Simulation summary

According to PBE, Gd$_2$CuO$_4$ (I4/mmm) (uniaxial [001] strain of -0.5%) has a total magnetic moment per atom of 2.0 Bohr magnetons per atom. According to optB88-vdW, Zr$_2$FeCu$_3$ (R$\bar{3}$m) (with the lattice vectors of Zr$_2$FePt$_3$) has a total magnetic moment per atom of 0.1 Bohr magnetons per atom.